DFT results

C28H46Li2N4 (P-1) was studied in r²SCAN+rVV10, where its calculated smallest valence-to-conduction band separation at the same k-point equals 0.68 eV.

Within HSE06 hybrid DFT, Li2MnNpS4 (P2/m) is found to have a calculated smallest valence-to-conduction band separation at the same k-point of 1.93 eV.

LiTiSi2O6 (C2/c) was studied in HSE06 hybrid DFT, where its calculated smallest valence-to-conduction band separation at the same k-point equals 2.94 eV.

Within r²SCAN+U+rVV10, BaAg2MnBr8 (P-1) is found to have a calculated smallest valence-to-conduction band separation at the same k-point of 0.30 eV.

RbBiCo2Cl8 (R-3) was studied in HSE06 hybrid DFT, where its calculated smallest valence-to-conduction band separation at the same k-point equals 4.09 eV and its calculated band gap in the presence of spin-orbit coupling equals 3.48 eV.

K2TlAsF6 (P1) was studied in r2SCAN meta-GGA, where its calculated smallest valence-to-conduction band separation at the same k-point equals 4.72 eV and its calculated band gap in the presence of spin-orbit coupling equals 4.29 eV.

Within HSE06 hybrid DFT, Sc2GeBr2 (R-3m) is found to have a calculated smallest valence-to-conduction band separation at the same k-point of 1.06 eV, a calculated band gap in the presence of spin-orbit coupling of 0.25 eV and a calculated minimum direct band gap with spin-orbit coupling of 1.06 eV.

Within HSE06 hybrid DFT, CsTlWCl6 (P312) is found to have a calculated smallest valence-to-conduction band separation at the same k-point of 1.29 eV.